DFT results

crystal; space group; system; theory; remark; result
monoclinic HfO2; P21/c; Sc on Hf's site next to W on Hf's site, charge +2, spin 1/2, about C1 symmetry, nucleus: O with 2 Hf at 2.14 to 2.25 Å and 1 Sc at 2.18 Å, with the most spin; DD-PBE0 on HSE06 geometries; -; "isotropic ¹⁷O HFCC -42.3 MHz; ¹⁷O anisotropic HFCC A_aniso (A∥ = A_iso + 2A_aniso) -122 MHz; ¹⁷O quadrupole coupling constant -14.5 MHz; Voronoi spin population of the atom 0.826 electrons"
corundum (Al2O3); -; (Ga_Al + Cl_O) complex, charge 0, spin 1/2, about C1 symmetry, nucleus: O with 3 Al at 1.81 to 1.91 Å, 2.47 Å from the atom with the most spin; DFT-HSE06; this charge is never the stable one; "isotropic ¹⁷O HFCC -17.2 MHz; ¹⁷O anisotropic HFCC A_aniso (A∥ = A_iso + 2A_aniso) -3.05 MHz; Voronoi spin population of the atom 0.023 electrons; PAW-sphere s spin population of the atom 0.002 electrons; p contribution to the site's PAW-sphere spin magnetisation 0.013 electrons"
baddeleyite (ZrO2); -; (Sc_Zr + Nb_Zr) complex, charge +1, spin 1/2, about C1 symmetry, nucleus: O with 2 Zr at 2.18 to 2.26 Å and 1 Sc at 2.20 Å, with the most spin; DFT-HSE06; a lower, rearranged state exists; "isotropic ¹⁷O HFCC -44.1 MHz; ¹⁷O anisotropic HFCC A_aniso (A∥ = A_iso + 2A_aniso) -123 MHz; ¹⁷O quadrupole coupling constant -14.6 MHz; η 0.10; Voronoi spin population of the atom 0.834 electrons; PAW-sphere s spin population of the atom 0.012 electrons"
HfZrO4; No. 7; (N_O + Ga_Hf) complex, polar orthorhombic phase, Hf and Zr in alternate (001) planes, charge +1, spin 1/2, on the O site with 2 Hf and 1 Zr at a mean 2.11 Å, about C1 symmetry, nucleus: O with 1 Hf at 2.11 Å, 2 Zr at 2.11 to 2.23 Å and 1 Ga at 2.15 Å, 2.97 Å from the atom with the most spin; PBEsol on HSE06 geometries; -; "isotropic ¹⁷O HFCC -2.32 MHz; ¹⁷O anisotropic HFCC A_aniso (A∥ = A_iso + 2A_aniso) -1.27 MHz; ¹⁷O quadrupole coupling constant -1.64 MHz; Voronoi spin population of the atom 0.007 electrons"